Computed values

Calculations on AlGa<sub>5</sub>P<sub>2</sub>As<sub>4</sub> (space group Pm) with GFN1-xTB (tight binding) yield a shear modulus (Hill average) of 30.98 GPa, a Young's modulus (Hill average) of 79.25 GPa, a Poisson's ratio (Hill average) of 0.279 and a Vickers hardness (empirical estimate) of 4.678 GPa.

With WC, we obtain for L12 PtPd<sub>3</sub> a shear modulus (Hill average) of 58.88 GPa, a Young's modulus (Hill average) of 162.6 GPa, an energy of mixing from Pt and Pd in the Fm-3m structure of -21.57 meV/atom, a Poisson's ratio (Hill average) of 0.381, a longitudinal speed of sound in a polycrystal of 4.592 km/s and a transverse speed of sound in a polycrystal of 2.015 km/s.

With PBE, we obtain for In<sub>4</sub>AsPSb<sub>2</sub> (space group Pm) (remark: doubtful) a shear modulus (Hill average) of 22.97 GPa, a Young's modulus (Hill average) of 58.62 GPa, a Poisson's ratio (Hill average) of 0.276, a Vickers hardness (empirical estimate) of 3.468 GPa, a longitudinal speed of sound in a polycrystal of 3.765 km/s and a transverse speed of sound in a polycrystal of 2.094 km/s.

With SevenNet-0 (machine-learned potential), we obtain for NbHf<sub>5</sub>N<sub>6</sub> (space group C2/m) a shear modulus (Hill average) of 86.99 GPa, a Young's modulus (Hill average) of 238.0 GPa, a Poisson's ratio (Hill average) of 0.368, a longitudinal speed of sound in a polycrystal of 5.721 km/s, a transverse speed of sound in a polycrystal of 2.615 km/s and an elastic Debye temperature of 387.2 K.

Calculations on Ga<sub>3</sub>InSbP<sub>3</sub> (space group R3m) with PBE yield a shear modulus (Hill average) of 36.92 GPa, a Young's modulus (Hill average) of 92.15 GPa, a highest zone-centre vibration of the computed cell of 317.5 cm⁻¹, an energy of mixing from In4SbP3 and Ga4SbP3 in the P-43m structure of 17.94 meV/atom, a Poisson's ratio (Hill average) of 0.248 and a Vickers hardness (empirical estimate) of 5.575 GPa.

Calculations on Sn<sub>4</sub>CuAu<sub>3</sub> (space group C2/m) with PET-MAD-S 1.6 (machine-learned potential) yield a shear modulus (Hill average) of 24.06 GPa and a Young's modulus (Hill average) of 65.59 GPa.

Calculations on Au<sub>3</sub>Pd<sub>2</sub> (space group C2/m) with EAM (force field) yield a shear modulus (Hill average) of 34.76 GPa and a Young's modulus (Hill average) of 97.80 GPa.

Calculations on RuIrO<sub>4</sub> (space group Cmmm) with SevenNet-l3i5 (machine-learned potential) yield a shear modulus (Hill average) of 73.58 GPa, a Young's modulus (Hill average) of 201.4 GPa, a highest zone-centre vibration of the computed cell of 627.8 cm⁻¹, a Poisson's ratio (Hill average) of 0.369, a longitudinal speed of sound in a polycrystal of 6.258 km/s and a transverse speed of sound in a polycrystal of 2.855 km/s.